Calculated properties

When BaSrPdAg₃Ga₄ (I2₁2₁2₁) is calculated with r²SCAN, the mean distance from Sr to its 18 nearest neighbours is 3.550 Å.